DFT results

Formula & System & Theory & Remark & Result \\
\hline
the reaction Mo(C6H6)* → Mo* + C6H6* on Mo(321) & - & rev-vdW-DF2 & this method puts whole depositions too far uphill & ΔE_r (each adsorbed species calculated separately) 0.14 eV \\
RuF₅* + B* → RuF₄* + BF* on Ru(0001) & - & optB88-vdW//rev-vdW-DF2 & this method puts whole depositions too far uphill & ΔE_r (each adsorbed species calculated separately) -1.76 eV \\
CH₂CHC(O)CHCCC* → CH₂CC(O)CHCCC* + H* on Ir(211) & - & RPBE//rev-vdW-DF2 & not checked against measurements & ΔE_r (each adsorbed species calculated separately) -0.12 eV \\
bare Cu(111) slab & reaction Hf(NMe2)4 → C8H23HfN4* + H* (by C-H scission; Hf(NMe2)4 = tetrakis(dimethylamido)hafnium) at a full inhibitor layer of butylamine (bound by BuNH2 → C4H10N* + ½ H2; 6.1 per nm²), less one molecule per cell,, cell footprint 1.48 nm² & optB88-vdW//r²SCAN+rVV10 & not checked against measurements; a product has no bond to the surface, and might desorb & adsorbed-product state energy with respect to the isolated reactants 0.58 eV \\
amorphous Al2O3 with 7.2 F per nm² & reaction HfCl4 → HfCl3* + Cl*, 1.11 nm² cell & HSE06-D3(BJ)//r²SCAN+rVV10 & not checked against measurements; one patch of a glass that a learned potential made; the slab has a lower form & adsorbed-product state energy with respect to the isolated reactants -2.10 eV \\
hydrogen-passivated Si(100)-2×1 surface with one hydrogen atom on each dimer atom & etch step (*Si)2(*SiH)SiH + H(g) → (*Si)(*SiH)SiH2 + *Si (H• breaking the Si-Si back bond; doped with P; P in place of a subsurface Si, two bonds from the site), computational cell spanning 1.18 nm² in the surface plane & HSE06-D3(BJ)//r²SCAN+rVV10 & not checked against measurements; a state is metallic, and so sensitive to the k-mesh; for very heavy doping, and the dopant's effect is uncertain by about 0.1 eV; its electronic state is in doubt & reaction energy from separated reactants to product -1.78 eV \\
amorphous SiO2 with 4.1 OH per nm² & reaction [C6H4N3]* + MoO2Cl2 → Cl* + [C6H4N3]MoO2Cl at a full inhibitor layer of benzotriazole (bound by benzotriazole + OH* → C6H4N3* + H2O; 2.1 per nm²), 1.45 nm² cell & r²SCAN+rVV10 & not checked against measurements; one patch of a glass that a learned potential made; the slab has a lower form & adsorbed-product state energy with respect to the isolated reactants -0.23 eV; reaction energy from the separated reactants to the separated products 0.60 eV \\
the reaction P2* → 2 P* on Al-terminated Al3Ta(110) & - & r²SCAN+rVV10//rev-vdW-DF2 & not checked against measurements & ΔE_r (each adsorbed species calculated separately) 0.40 eV \\
clean β-Si₃N₄(0001) & etch step *NH2 + *NH → *N + NH3(g) (NH3 forming from NH2 and a neighbouring NH; once the site has reacted with 3 HCl), simulation cell with a 1.50 nm² cross-section parallel to the surface & ωB97M-V//r²SCAN+rVV10 & not checked against measurements; the initial surface may have a lower form; the surface is metastable, as it has a lower form & ΔE_rxn including desorption of the products 1.77 eV; ΔE_rxn (to adsorbed products) -0.36 eV \\
clean (100) surface of TiN & reaction MoO2Cl2 → MoO2Cl* + Cl* at a full inhibitor layer of hexanethiol (bound by HexSH → C6H13S* + ½ H2; 5.6 per nm²), cell footprint 1.78 nm² & optB88-vdW//r²SCAN+rVV10 & not checked against measurements; other bonds change too; the inhibitors move aside, over an unknown barrier & adsorbed-product state energy with respect to the isolated reactants -1.30 eV \\
cleavage of adsorbed HCHO into adsorbed CH₂ and one O adatom on the Si-terminated (021) face of TiSi₂ in the C49 structure (lattice constants ordered a < c < b) & - & RPBE//rev-vdW-DF2 & not checked against measurements; the surface itself rearranges & ΔE_r (each adsorbed species calculated separately) -1.12 eV \\
decomposition of chemisorbed or physisorbed CH₃CH₂CH₃ to surface-bound CH₃CH₂CH₂ and H on Ni/Si-terminated NiSi(111) & - & RPBE//rev-vdW-DF2 & not checked against measurements & ΔE_r (each adsorbed species calculated separately) -0.74 eV \\
amorphous HfO₂ surface bearing 6.7 OH groups per nm² & reaction O-H* + HfCp(NMe2)3 → O-Hf(C5H5)(NMe2)2* + HNMe2 (HfCp(NMe2)3 = (cyclopentadienyl)tris(dimethylamido)hafnium) at a full inhibitor layer of butanoic acid (bound by nPrCOOH + OH* → C4H7O2* + H2O; 5.0 per nm²), less one molecule per cell,, cell footprint 1.19 nm² & rev-vdW-DF2//r²SCAN+rVV10 & not checked against measurements; a surface atom is drawn up, over an unknown barrier; one patch of a glass that a learned potential made & adsorbed-product state energy with respect to the isolated reactants 0.18 eV; reaction energy from the separated reactants to the separated products 0.09 eV \\